Simulation summary

1. AlGa2 (P4/mmm, tetragonal), V_Ga^0 center, 54-atom supercell: LDA density of states within about 0.4 eV of the Fermi energy 0.386 states/eV per atom